[r2SCAN+D4] GeHCl2F (P21/c): ΔE_f = -1.22 eV atom⁻¹